Simulation summary

Within DSH, K2SrTa2O7 (#139) (pressurized to 9 GPa) is found to have a computed smallest direct gap of 5.536 eV.
MgZn3Se2Te2 (#156) (pressurized to 2 GPa) was studied in DFT (r2SCAN), where its computed smallest direct gap equals 1.373 eV.
KLiO (#64) was studied in MS2, where its computed smallest direct gap equals 2.902 eV.
GaAsO4 (I-4) was studied in DD-r²SCANH, where its computed smallest direct gap equals 8.288 eV.